| Compound | Symmetry | Case | Method | Result | experiment |
|---|---|---|---|---|---|
| WMoN2 | P3m1, #156 | +1% uniaxial strain parallel to [11-20] | DFT (PBE) | unit-cell edge length a 2.938 angstrom; c-axis lattice parameter 6.340 angstrom; density 10.71 g/cm^3; average nearest-neighbor distance ⟨dNN⟩ 1.993 angstrom; shortest Mo–X distance (X in the first shell) 2.002 angstrom; largest Mo–ligand distance in the first coordination shell 2.062 angstrom | - |
| H2NiO2 | P-3m1, #164 | - | r2SCAN+rVV10 | unit-cell edge length a 3.113 angstrom; c-axis lattice parameter 4.429 angstrom; density 4.140 g/cm^3; average nearest-neighbor distance ⟨dNN⟩ 1.187 angstrom; shortest Ni–X distance (X in the first shell) 2.061 angstrom; largest Ni–ligand distance in the first coordination shell 2.061 angstrom | a = 3.108 Å (β, powder, X-ray diffraction), density 3.948 g/cm³ (β) |
| barium aluminum tantalate (Ba2AlTaO6) | P4/mmm, #123 | +2% biaxial strain parallel to (001) | DFT (PBEsol) | unit-cell edge length a 4.082 angstrom; c-axis lattice parameter 7.882 angstrom; density 7.316 g/cm^3; average nearest-neighbor distance ⟨dNN⟩ 2.144 angstrom; shortest Al–X distance (X in the first shell) 1.982 angstrom; largest Al–ligand distance in the first coordination shell 2.041 angstrom | - |
| SrNi2Ge2O7 | Cmcm | - | PBE+U | unit-cell edge length a 13.18 angstrom; b-axis length 7.695 angstrom; c-axis lattice parameter 6.952 angstrom | - |
| GeSi2O6 | C222, #21 | +0.8% biaxial strain parallel to (001) | DFT (PBEsol) | unit-cell edge length a 5.173 angstrom; b-axis length 9.103 angstrom; c-axis lattice parameter 5.601 angstrom; density 2.831 g/cm^3; average nearest-neighbor distance ⟨dNN⟩ 1.629 angstrom; shortest Ge–X distance (X in the first shell) 1.732 angstrom | - |
| PbZnI4 | P3m1, #156 | +1.2% biaxial strain parallel to (0001) | PBE+D3(BJ) | unit-cell edge length a 4.273 angstrom; c-axis lattice parameter 13.87 angstrom; density 5.906 g/cm^3; average nearest-neighbor distance ⟨dNN⟩ 3.058 angstrom; shortest Pb–X distance (X in the first shell) 3.203 angstrom; largest Pb–ligand distance in the first coordination shell 3.204 angstrom | - |
| ZrTi7N4 | Cm, #8 | -1% biaxial strain parallel to (001) | DFT (PBEsol) | unit-cell edge length a 9.842 angstrom; b-axis length 6.023 angstrom; c-axis lattice parameter 5.023 angstrom; density 5.381 g/cm^3; average nearest-neighbor distance ⟨dNN⟩ 2.057 angstrom; shortest Zr–X distance (X in the first shell) 2.172 angstrom | - |
| CuAgAl2Se4 | I-4, #82 | -1% biaxial strain parallel to (001) | DFT (PBEsol) | unit-cell edge length a 5.665 angstrom; c-axis lattice parameter 11.26 angstrom; density 4.978 g/cm^3; average nearest-neighbor distance ⟨dNN⟩ 2.427 angstrom; shortest Cu–X distance (X in the first shell) 2.406 angstrom; largest Cu–ligand distance in the first coordination shell 2.406 angstrom | - |
| AuCu3Sn4 | C2/m, #12 | - | DFT (PBEsol) | unit-cell edge length a 12.50 angstrom; b-axis length 4.194 angstrom; c-axis lattice parameter 7.217 angstrom; density 9.259 g/cm^3; average nearest-neighbor distance ⟨dNN⟩ 2.589 angstrom; lattice parameter β (conventional cell) 125.1 degrees | - |
| MgInAlO4 | R3m, #160 | +2% uniaxial strain parallel to [1-100] | DFT (PBE) | unit-cell edge length a 3.360 angstrom; c-axis lattice parameter 25.27 angstrom; density 4.704 g/cm^3; average nearest-neighbor distance ⟨dNN⟩ 1.960 angstrom; shortest O–X distance (X in the first shell) 1.866 angstrom; largest O–ligand distance in the first coordination shell 2.224 angstrom | - |
| LuTaS2Se2 | - | 2D sheet | DFT (PBEsol) | unit-cell edge length a 3.605 angstrom; b-axis length 6.427 angstrom; average nearest-neighbor distance ⟨dNN⟩ 2.512 angstrom; vertical distance between the top and bottom atoms 3.055 angstrom; shortest Se–X distance (X in the first shell) 2.572 angstrom; largest Se–ligand distance in the first coordination shell 2.768 angstrom | - |
| Ba2HfZrO6 | Fm-3m, #225 | - | DFT (PBE) | unit-cell edge length a 8.437 angstrom; density 7.082 g/cm^3; average nearest-neighbor distance ⟨dNN⟩ 2.278 angstrom; shortest Hf–X distance (X in the first shell) 2.099 angstrom; largest Hf–ligand distance in the first coordination shell 2.099 angstrom | - |